{"compound": "bare, unpassivated (111) Cu2O", "system": "Cl atom (in ClH2Si; bonded to Si, and to Cu of the surface) of reacted SiH2Cl2 (split into ClH2Si (on Cu and O) and Cl (on Cu)), adsorption density 0.81 nm⁻²", "method": "HSE06 ΔSCF on r2SCAN+rVV10 geometries", "remark": "not checked against measurements; another termination may be more stable; the surface is metastable, as it has a lower form; includes a rearrangement of the slab; other products may be lower", "Cl 2p3/2 XPS chemical shift referenced to the Cl atom bonded to Si in the free SiH2Cl2 molecule [eV]": -1.06}
{"compound": "fluorinated wurtzite ZnO(10-10) slab, 11.9 F per nm²", "system": "Cl atom (bonded to Si, and to Zn of the surface) of intact adsorbed SiMe3Cl, adsorption density 0.75 nm⁻²", "method": "PBEsol ΔSCF on r2SCAN+rVV10 geometries", "remark": "not checked against measurements; the surface is metastable, as it has a lower form; at best metastable, as a reacted form is lower; a bond of the surface opens", "Cl 2p3/2 binding energy minus that of Cl bonded to Si in gaseous SiMe3Cl [eV]": 1.22}
{"compound": "pristine cobalt (0001) substrate", "system": "Cl atom (in Cl4W; bonded to W, and to Co of the surface; one of 3 alike) of the adsorbed product of the step WCl5 → WCl4* + Cl*, adsorption density 1.19 nm⁻²", "method": "PBEsol ΔSCF on r2SCAN+rVV10 geometries", "remark": "not checked against measurements; the program warned about the relaxation's electronic state; the product may have lower forms", "Cl 2p3/2 BE shift (after adding the work function of the surface without adsorbates, reference: Cl attached to H in HCl vapor) [eV]": -3.53}
{"compound": "α-cristobalite SiO2(101) with 4.9 single silanols per nm²", "system": "Cl atom (in Cl3V; bonded to V; accepting an H bond from O; one of 2 alike) of the adsorbed product of the step O-H* + VCl4 → O-VCl3* + HCl, coverage 0.61 per nm²", "method": "PBEsol ΔSCF on r2SCAN+rVV10 geometries", "remark": "not checked against measurements; the product may have lower forms", "Cl 2p3/2 XPS chemical shift referenced to the Cl atom bonded to H in the free HCl molecule [eV]": -2.78}
{"compound": "hydroxylated α-Al2O3(0001) substrate with 5.1 × 10¹⁴ terminal and 5.1 × 10¹⁴ bridging OH groups per cm²", "system": "Cl atom (in BCl2; bonded to B; one of 2 alike) of reacted BCl3 (split into BCl2 (on O) and Cl (on Al)), adsorption density 0.73 nm⁻²", "method": "r2SCAN ΔSCF on r2SCAN+rVV10 geometries", "remark": "not checked against measurements; other products may be lower", "Cl 2p3/2 XPS chemical shift referenced to the Cl atom bonded to B in the free BCl3 molecule [eV]": -2.01, "Cl 2p3/2 CLS in the initial-state approximation, relative to Cl bonded to B in isolated BCl3 molecules [eV]": -1.25, "final-state component ΔE_final of the Cl 2p3/2 shift from Cl bonded to B in BCl3 gas [eV]": -0.76}
{"compound": "pristine iridium (111) substrate", "system": "Cl atom (bonded to 3 Ir of the surface) of the adsorbed product of the step WCl5 → WCl4* + Cl*, adsorption density 0.98 nm⁻²", "method": "RPBE ΔSCF on r2SCAN+rVV10 geometries", "remark": "not checked against measurements; the product may have lower forms", "Cl 2p3/2 BE shift (after adding the work function of the surface without adsorbates, reference: Cl attached to H in HCl vapor) [eV]": -3.31}
{"compound": "clean β-Si3N4(10-10) surface", "system": "Cl atom (bonded to Si, and to Si of the surface) of intact adsorbed SiCl4, adsorption density 0.76 nm⁻²", "method": "r2SCAN ΔSCF on r2SCAN+rVV10 geometries", "remark": "not checked against measurements; at best metastable, as a reacted form is lower", "Cl 2p3/2 XPS chemical shift referenced to the Cl atom bonded to Si in the free SiCl4 molecule [eV]": 0.62, "Cl 2p3/2 CLS in the initial-state approximation, relative to Cl bonded to Si in isolated SiCl4 molecules [eV]": 2.15, "final-state component ΔE_final of the Cl 2p3/2 shift from Cl bonded to Si in SiCl4 gas [eV]": -1.53}
{"compound": "hexagonal La2O3 with a bare (0001) surface", "system": "Cl atom (bonded to 2 La of the surface) of reacted SiH2Cl2 (split into ClH2Si (on La and O) and Cl (on La)), adsorption density 0.83 nm⁻²", "method": "r2SCAN ΔSCF on r2SCAN+rVV10 geometries", "remark": "not checked against measurements; other products may be lower; a little less sure, as it converged slowly", "Cl 2p3/2 XPS chemical shift referenced to the Cl atom bonded to Si in the free SiH2Cl2 molecule [eV]": -4.04, "final-state component ΔE_final of the Cl 2p3/2 shift from Cl bonded to Si in SiH2Cl2 gas [eV]": -1.74}
{"compound": "bare, unpassivated (110) InP", "system": "Cl atom (bonded to Si, and to In of the surface) of intact adsorbed SiMe3Cl, adsorption density 0.68 nm⁻²", "method": "HSE06 ΔSCF on r2SCAN+rVV10 geometries", "remark": "not checked against measurements", "Cl 2p3/2 binding energy minus that of Cl bonded to Si in gaseous SiMe3Cl [eV]": -0.44}
{"compound": "Ge(100)-(2×1) slab with one OH at the same end of every dimer in a row and one H at the opposite end", "system": "Cl atom (in BCl2; bonded to B; one of 2 alike) of reacted BCl3 (split into BCl2HO (with OH from the slab, with no bond to the surface) and Cl (on Ge)), adsorption density 0.78 nm⁻²", "method": "PBEsol ΔSCF on r2SCAN+rVV10 geometries", "remark": "not checked against measurements; other products may be lower", "Cl 2p3/2 XPS chemical shift referenced to the Cl atom bonded to B in the free BCl3 molecule [eV]": -2.34}
{"compound": "ZrO2(-111) (monoclinic, hydroxylated, bridging OH at 4.5 nm⁻²)", "system": "Cl atom (in Cl3Ti; bonded to Ti, and to Zr of the surface; Cl-Ti 2.36 Å, Cl-surface Zr 2.72 Å) of the adsorbed product of the step O-H* + TiCl4 → O-TiCl3* + HCl, adsorption density 0.75 nm⁻²", "method": "PBEsol ΔSCF on r2SCAN+rVV10 geometries", "remark": "not checked against measurements; the product may have lower forms", "Cl 2p3/2 XPS chemical shift referenced to the Cl atom bonded to Ti in the free TiCl4 molecule [eV]": -2.12}
{"compound": "pristine platinum (111) substrate", "system": "Cl atom (bonded to Hf) of intact adsorbed HfCl4, adsorption density 0.94 nm⁻²", "method": "r2SCAN ΔSCF on r2SCAN+rVV10 geometries", "remark": "not checked against measurements; a charge-transfer final state, so the main line may lie higher", "Cl 2p3/2 BE shift (after adding the work function of the surface without adsorbates, reference: Cl attached to Hf in HfCl4 vapor) [eV]": -2.31, "electronic relaxation part of the work-function-corrected chlorine 2p3/2 XPS shift vs. Cl attached to Hf in HfCl4 vapour (Φ of the adsorbate-free surface added) [eV]": -1.89}
{"compound": "pristine tungsten (110) substrate", "system": "Cl atom (in BCl2; bonded to B, and to W of the surface) of the adsorbed product of the step BCl3 → BCl2* + Cl*, adsorption density 0.88 nm⁻²", "method": "r2SCAN ΔSCF on r2SCAN+rVV10 geometries", "remark": "not checked against measurements; the product may have lower forms", "Cl 2p3/2 BE shift (after adding the work function of the surface without adsorbates, reference: Cl attached to B in BCl3 vapor) [eV]": -2.76, "Cl 2p3/2 BE shift, initial-state part (adsorbate-free surface WF added, reference: Cl bonded to B in gas-phase BCl3) [eV]": 0.35, "electronic relaxation part of the work-function-corrected chlorine 2p3/2 XPS shift vs. Cl attached to B in BCl3 vapour (Φ of the adsorbate-free surface added) [eV]": -3.11}
{"compound": "hydroxyl-covered monoclinic HfO2(-111) with OH densities of 2.3 nm⁻² (terminal) and 2.3 nm⁻² (bridging)", "system": "Cl atom (bonded to Ge, and to Hf of the surface) of intact adsorbed GeCl4, adsorption density 0.76 nm⁻²", "method": "r2SCAN ΔSCF on r2SCAN+rVV10 geometries", "remark": "not checked against measurements; at best metastable, as a reacted form is lower", "Cl 2p3/2 XPS chemical shift referenced to the Cl atom bonded to Ge in the free GeCl4 molecule [eV]": -2.75, "Cl 2p3/2 CLS in the initial-state approximation, relative to Cl bonded to Ge in isolated GeCl4 molecules [eV]": -1.33, "final-state component ΔE_final of the Cl 2p3/2 shift from Cl bonded to Ge in GeCl4 gas [eV]": -1.42}
{"compound": "hydroxylated anatase TiO2(001), with 4.7 terminal OH per nm²", "system": "Cl atom (bonded to Zr, and to Ti of the surface; one of 3 alike) of intact adsorbed ZrCl4, coverage 0.78 per nm²", "method": "PBEsol ΔSCF on r2SCAN+rVV10 geometries", "remark": "not checked against measurements; the real surface's full reconstruction is left out", "Cl 2p3/2 XPS chemical shift referenced to the Cl atom bonded to Zr in the free ZrCl4 molecule [eV]": -1.98}
{"compound": "O(2×1)/Mo(110) with threefold-hollow adsorption at θ_O = 0.5", "system": "Cl atom (in Cl4W; bonded to W, and to 2 Mo of the surface) of reacted WCl5 (split into Cl4W (on Mo and O) and Cl (on Mo)), adsorption density 0.89 nm⁻²", "method": "RPBE ΔSCF on r2SCAN+rVV10 geometries", "remark": "not checked against measurements; other products may be lower", "Cl 2p3/2 BE shift (after adding the work function of the surface without adsorbates, reference: Cl attached to H in HCl vapor) [eV]": -3.40}
{"compound": "amorphous Si2N2O with 1.7 NH2, 3.4 OH and 3.4 NH per nm²", "system": "Cl atom (bonded to Al; accepting 2 H bonds from O) of intact adsorbed AlMe2Cl, coverage 0.85 per nm²", "method": "r2SCAN ΔSCF on r2SCAN+rVV10 geometries", "remark": "not checked against measurements; one small patch, and a learned potential made the glass; the surface is metastable, as it has a lower form", "ΔEB(Cl 2p3/2) relative to gaseous Me2AlCl, Cl bonded to Al [eV]": -1.41, "initial-state part of the Cl 2p3/2 shift (relative to Cl bonded to Al in gaseous AlMe2Cl) [eV]": -0.39, "final-state (screening) part of the Cl 2p3/2 shift (relative to Cl bonded to Al in gaseous AlMe2Cl) [eV]": -1.02}
{"compound": "pristine rhodium (111) substrate", "system": "Cl atom (bonded to Ta, and to 2 Rh of the surface; one of 2 alike) of intact adsorbed TaCl5, adsorption density 1.01 nm⁻²", "method": "PBEsol ΔSCF on r2SCAN+rVV10 geometries", "remark": "not checked against measurements", "ΔEB(Cl 2p3/2) + Φ(adsorbate-free surface), relative to the average over 5 Cl bonded to Ta in gaseous TaCl5 [eV]": -1.87}
{"compound": "bare, unpassivated (110) InAs", "system": "Cl atom (in ClMoO2; bonded to Mo) of the adsorbed product of the step MoO2Cl2 → MoO2Cl* + Cl*, adsorption density 0.64 nm⁻²", "method": "r2SCAN ΔSCF on r2SCAN+rVV10 geometries", "remark": "not checked against measurements; the product may have lower forms; less sure, as electrons probably drifted into a level that the hole pulls down", "Cl 2p3/2 XPS chemical shift referenced to the Cl atom bonded to Mo in the free MoO2Cl2 molecule [eV]": -2.40, "final-state component ΔE_final of the Cl 2p3/2 shift from Cl bonded to Mo in MoO2Cl2 gas [eV]": -2.16}
{"compound": "bare NiAl(110)", "system": "Cl atom (bonded to W, and to Al of the surface; Cl-W 2.43 Å, Cl-surface Al 2.34 Å; one of 2 alike) of intact adsorbed WOCl4, coverage 1.08 per nm²", "method": "r2SCAN ΔSCF on r2SCAN+rVV10 geometries", "remark": "not checked against measurements; partly dissociated, with a bond stretched by over 18%", "Cl 2p3/2 BE shift (after adding the work function of the surface without adsorbates, reference: Cl attached to W in WOCl4 vapor) [eV]": -2.26, "Cl 2p3/2 BE shift, initial-state part (adsorbate-free surface WF added, reference: Cl bonded to W in gas-phase WOCl4) [eV]": -0.02, "electronic relaxation part of the work-function-corrected chlorine 2p3/2 XPS shift vs. Cl attached to W in WOCl4 vapour (Φ of the adsorbate-free surface added) [eV]": -2.24}
{"compound": "GaN(10-10) slab with each top Ga terminated by a single NH2 and each top N by a single H", "system": "Cl atom (no bond to the surface; accepting 5 H bonds from N) of reacted HCl (split into Cl (with no bond to the surface) and H (on N)), adsorption density 1.01 nm⁻²", "method": "HSE06 ΔSCF on r2SCAN+rVV10 geometries", "remark": "not checked against measurements; other products may be lower", "Cl 2p3/2 XPS chemical shift referenced to the Cl atom bonded to H in the free HCl molecule [eV]": -6.05}
{"compound": "AlN(10-10) slab with each top Al terminated by a single NH2 and each top N by a single H", "system": "Cl atom (in Cl3Si; bonded to Si; Cl-Si 2.09 Å; one of 2 alike) of the adsorbed product of the step N-H* + SiCl4 → N-SiCl3* + HCl, adsorption density 1.08 nm⁻²", "method": "r2SCAN ΔSCF on r2SCAN+rVV10 geometries", "remark": "not checked against measurements; the product may have lower forms", "Cl 2p3/2 XPS chemical shift referenced to the Cl atom bonded to Si in the free SiCl4 molecule [eV]": -3.60, "Cl 2p3/2 CLS in the initial-state approximation, relative to Cl bonded to Si in isolated SiCl4 molecules [eV]": -2.49, "final-state component ΔE_final of the Cl 2p3/2 shift from Cl bonded to Si in SiCl4 gas [eV]": -1.11}
{"compound": "bare Cu(111)", "system": "Cl atom (bonded to 3 Cu of the surface) of the adsorbed product of the step WCl5 → WCl4* + Cl*, coverage 1.14 per nm²", "method": "RPBE ΔSCF on r2SCAN+rVV10 geometries", "remark": "not checked against measurements; may be in another magnetic state; the product may have lower forms", "Cl 2p3/2 BE shift (after adding the work function of the surface without adsorbates, reference: Cl attached to H in HCl vapor) [eV]": -4.59}
{"compound": "clean β-Ga2O3(010) surface", "system": "Cl atom (bonded to 2 Ga of the surface) of reacted HfCl4 (split into Cl3Hf (on Ga and O) and Cl (on Ga)), adsorption density 0.73 nm⁻²", "method": "HSE06 ΔSCF on r2SCAN+rVV10 geometries", "remark": "not checked against measurements; the surface is metastable, as it has a lower form; other products may be lower", "Cl 2p3/2 XPS chemical shift referenced to the Cl atom bonded to Hf in the free HfCl4 molecule [eV]": -0.47}
{"compound": "gaseous indium trichloride (InCl3)", "system": "Cl atom (bonded to In; one of 3 alike), molecule in vacuo", "method": "all-electron r2SCAN ΔSCF on r2SCAN+rVV10 geometries", "remark": "its lab check passed, but lacked some of these elements", "Cl 2p3/2 XPS chemical shift referenced to the Cl atom bonded to H in the free HCl molecule [eV]": -1.43}
{"compound": "InGaZnO4 (amorphous, 6.9 surface OH per nm²)", "system": "Cl atom (bonded to Ta; Cl-Ta 2.35 Å) of intact adsorbed TaCl5, adsorption density 0.86 nm⁻²", "method": "r2SCAN ΔSCF on r2SCAN+rVV10 geometries", "remark": "not checked against measurements; one small patch, and a learned potential made the glass; the surface is metastable, as it has a lower form; at best metastable, as a reacted form is lower; a bond of the surface opens", "core-level Cl 2p3/2 binding-energy shift relative to Cl bonded to Ta in gaseous TaCl5, a mean over 5 such atoms [eV]": -2.99, "ΔBE_i(Cl 2p3/2) vs. gas-phase TaCl5 (Cl bonded to Ta), mean over 5 such atoms [eV]": -2.06, "screening contribution to the Cl 2p3/2 CLS with respect to Cl bonded to Ta in TaCl5(g), averaged over 5 such reference atoms [eV]": -0.93}
{"compound": "bare 4H-SiC(11-20)", "system": "Cl atom (bonded to Hf; Cl-Hf 2.32 Å) of intact adsorbed HfCl4, coverage 0.93 per nm²", "method": "HSE06 ΔSCF on r2SCAN+rVV10 geometries", "remark": "not checked against measurements", "Cl 2p3/2 XPS chemical shift referenced to the Cl atom bonded to Hf in the free HfCl4 molecule [eV]": -1.35}
{"compound": "hydroxylated bixbyite In2O3(111), with 3.4 bridging OH per nm²", "system": "Cl atom (bonded to In of the surface) of reacted HfCl4 (split into Cl3Hf (on In and O) and Cl (on In)), coverage 0.56 per nm²", "method": "HSE06 ΔSCF on r2SCAN+rVV10 geometries", "remark": "not checked against measurements; other products may be lower", "Cl 2p3/2 XPS chemical shift referenced to the Cl atom bonded to Hf in the free HfCl4 molecule [eV]": -4.14}
{"compound": "pristine aluminum (111) substrate", "system": "Cl atom (bonded to Ta, and to Al of the surface; Cl-Ta 2.50 Å, Cl-surface Al 2.32 Å; one of 2 alike) of intact adsorbed TaCl5, adsorption density 0.91 nm⁻²", "method": "r2SCAN ΔSCF on r2SCAN+rVV10 geometries", "remark": "not checked against measurements", "ΔEB(Cl 2p3/2) + Φ(adsorbate-free surface), relative to the average over 5 Cl bonded to Ta in gaseous TaCl5 [eV]": -2.85, "initial-state part of the Cl 2p3/2 shift (relative to Cl bonded to Ta in gaseous TaCl5, a mean over 5 such atoms, after adding the adsorbate-free surface's work function) [eV]": -0.59, "final-state (screening) part of the Cl 2p3/2 shift (relative to Cl bonded to Ta in gaseous TaCl5, a mean over 5 such atoms, after adding the adsorbate-free surface's work function) [eV]": -2.26}
{"compound": "fluorinated bixbyite Y2O3(111), with 3.1 bridging F per nm²", "system": "Cl atom (in ClMoO2; bonded to Mo) of reacted MoO2Cl2 (split into ClMoO2 (on O and Y) and Cl (on Y)), coverage 0.52 per nm²", "method": "HSE06 ΔSCF on r2SCAN+rVV10 geometries", "remark": "not checked against measurements; other products may be lower", "Cl 2p3/2 XPS chemical shift referenced to the Cl atom bonded to Mo in the free MoO2Cl2 molecule [eV]": -1.63}
{"compound": "clean CoSi2(111) with the surface stacking sequence Si/Co/Si", "system": "Cl atom (bonded to W; Cl-W 2.30 Å) of intact adsorbed WCl5, adsorption density 0.91 nm⁻²", "method": "PBEsol ΔSCF on r2SCAN+rVV10 geometries", "remark": "not checked against measurements; may be in another magnetic state; at best metastable, as a reacted form is lower", "Cl 2p3/2 BE shift (after adding the work function of the surface without adsorbates, reference: Cl attached to H in HCl vapor) [eV]": -4.11}
{"compound": "gaseous trichlorosilane (SiHCl3)", "system": "Cl atom (bonded to Si; one of 3 alike), molecule in vacuo", "method": "CCSD(T) with a fixed core hole on r2SCAN+rVV10 geometries", "Cl 2p3/2 XPS chemical shift referenced to the Cl atom bonded to H in the free HCl molecule [eV]": -0.71}